DFT results

compound & space group & method & result \\
\hline
La$_{2}$IrZn$_{2}$ & C2/m & DFT-r2SCAN & worst-axis resistivity scaling figure of merit ρ$_{0}$ × λ 25.7 ×10⁻¹⁶ Ω m² \\
CuMn$_{3}$O$_{8}$ & R$\bar{3}$m & r²SCAN+U+rVV10 & average atomic basin volume of copper from Bader analysis 7.3 Å^3; average atomic basin volume of manganese from Bader analysis 6.7 Å^3; average atomic basin volume of oxygen from Bader analysis 12.1 Å^3 \\
BaEr$_{2}$Si$_{3}$O$_{10}$ & P2$_{1}$/m & DFT-r2SCAN & n(Ba 5p) per atom summed over filled states 5.9; VBM-referenced center of mass of the occupied Ba 5p partial DOS -10.29 eV; n(Er 5d) per atom summed over filled states 1.2; VBM-referenced center of mass of the occupied Er 5d partial DOS -2.85 eV; n(Si 3p) per atom summed over filled states 0.9; VBM-referenced center of mass of the occupied Si 3p partial DOS -4.00 eV \\
KIn$_{5}$I$_{6}$ & C2/m & r²SCAN+rVV10 & In–I nearest-neighbor distance 3.44 angstrom; K–I nearest-neighbor distance 3.46 angstrom \\
Eu$_{3}$Zn$_{2}$Sb$_{3}$O$_{14}$ & R$\bar{3}$m & DFT-r2SCAN & n(Eu 5d) per atom summed over filled states 1.1; VBM-referenced center of mass of the occupied Eu 5d partial DOS -3.04 eV; n(Eu 4f) per atom summed over filled states 6.2; VBM-referenced center of mass of the occupied Eu 4f partial DOS -1.02 eV; n(Zn 3d) per atom summed over filled states 9.9; VBM-referenced center of mass of the occupied Zn 3d partial DOS -4.64 eV \\
Zr$_{2}$PdCu & Amm2 & DFT-r2SCAN & N_4d(E$_{F}$) of Zr in states/(eV·Zr atom) 1.04; N_4d(E$_{F}$) of Pd in states/(eV·Pd atom) 0.17; N_3d(E$_{F}$) of Cu in states/(eV·Cu atom) 0.13 \\
LiCu2Ge & Fm-3m & DFT-r2SCAN & shear modulus 44.9 GPa; Young's modulus E 118 GPa; Poisson's ratio (μ) 0.31; volumetric mass density 6.91 g/cc; bulk modulus (K) 103 GPa; universal elastic anisotropy index 4.7 \\
Ag$_{2}$CdIn$_{2}$ & C2/m & DFT-r2SCAN & N_4d(E$_{F}$) of Ag in states/(eV·Ag atom) 0.043; N_4d(E$_{F}$) of Cd in states/(eV·Cd atom) 0.004; N_5s(E$_{F}$) of In in states/(eV·In atom) 0.087; N_5p(E$_{F}$) of In in states/(eV·In atom) 0.30 \\
Y$_{2}$ScRu & Imm2 & DFT-r2SCAN & theoretical VBM–CBM gap 0.0 eV \\
CaInNpCl$_{6}$ & P$\bar{3}$1c & r²SCAN+rVV10 & N$_{v}$ at 300 K 1.6e+21 cm⁻³; separation of the two highest valence bands in the VBM spin channel 0.00 eV; splitting between the highest spin-up and highest spin-down valence states 0.95 eV \\
Ca$_{3}$Pd$_{2}$Pt & P4/mmm & DFT-r2SCAN & shear modulus 25.7 GPa; Young's modulus E 68.2 GPa; Poisson's ratio (μ) 0.33; volumetric mass density 6.87 g/cc; bulk modulus (K) 66.6 GPa; universal elastic anisotropy index 0.22 \\
PaI$_{3}$Cl & C2/m & r²SCAN+rVV10 shifted to the HSE06 gap & principal index of refraction at λ = 589 nm with vibration direction 6° from c 1.89; refractive index n along [010] at λ = 589 nm 1.95; refractive index at 589 nm for light polarized almost perpendicular to the bc plane 2.15 \\
At$_{2}$Br & C2 & r²SCAN+rVV10 shifted to the HSE06 gap & zero-frequency electronic refractive index 3.03; high-frequency dielectric constant 9.21; n at 589 nm 4.64; long-wavelength Δn 1.667; birefringence value (Δn) at λ = 589 nm 3.716; energy at which direct absorption first reaches 1 per micrometre 1.58 eV \\
Ca$_{6}$S$_{5}$ & C2/m & DFT-HSE06 & theoretical VBM–CBM gap 0.9 eV \\
Ba$_{2}$InF$_{8}$ & C2/m & r²SCAN shifted to the HSE06 gap & refractive index n along [010] at λ = 589 nm 1.68; principal index of refraction at λ = 589 nm with vibration direction 42° from c 1.96; refractive index at 589 nm in a direction 21° from the a axis 2.33 \\
HfPdGa & P$\bar{6}$2c & DFT-r2SCAN & n(Ga 4p) per atom summed over filled states 2.4; band center ε_4p − E$_{F}$ of occupied Ga states -3.04 eV \\